Compound, Space group, Theory, Lowest optical phonon frequency at Γ (imaginary shown as negative) [cm⁻¹]
BaSb2, P6/mmm, PET-MAD-S 1.6 (machine-learned potential), -32.30